crystal, space group, case, lab value, theory, theoretical band gap [eV]
orthorhombic Mg2GeO4, Imma, under 16 GPa pressure, "Mg2GeO4 (spinel, Fd-3m): optical gap = 5.1 eV (film, spectroscopic ellipsometry)", rev-vdW-DF2, 3.54